Computed values

Compound; Symmetry; Method; Remark; Result
trigonal Pt7Au2; P-31m; HSE06; -; computed bandgap 0.0 eV
orthorhombic ordered Co2HfSi1.5Ge0.5; Amm2; PBEsol; doubtful: it relaxed to a cell whose proportions differ from the given one's by over 8%; E_form -0.7 eV per atom